Calculated properties

An H atom (neighbours Zn at 1.89 Å (which has 3 O), In at 2.12 Å (4 O), In at 2.16 Å (4 O), In at 2.17 Å (5 O); nearest O at 2.60 and 2.63 Å) at an O vacancy holding one H (charge 0; as H on metal; the missing O was bonded to 3 In and 1 Zn; nearest metals Zn at 1.8 Å, In at 1.9 Å, In at 2.3 Å, In at 2.3 Å and Ga at 3.5 Å) in InGaZnO4 in the amorphous state was studied in HSE06 on r²SCAN geometries (remark: not checked against measurements; a learned potential made the glass; it may ionize in a larger cell; this form is never the stable one in HSE06), where its isotropic ¹H hyperfine coupling equals 113 MHz, its principal ¹H hyperfine value (smallest in size) equals 104 MHz, its principal ¹H hyperfine value (middle in size) equals 108 MHz and its principal ¹H hyperfine value (largest in size) equals 126 MHz.